DFT results

compound & space group & case & theory & remark & strain energy at 12% compressive strain [meV per atom] & strain energy at 14% compressive strain [meV per atom] & strain energy at 16% compressive strain [meV per atom] & strain energy at 18% compressive strain [meV per atom] & strain energy at 20% compressive strain [meV per atom] & strain energy at 22% compressive strain [meV per atom] \\
\hline
cadmium telluride & F$\bar{4}$3m & [110] compression with full transverse and shear relaxation & r²SCAN & past the first instability in r2SCAN & 76.5 & 108.4 & 147.7 & 195.8 & 253.4 & 320.6 \\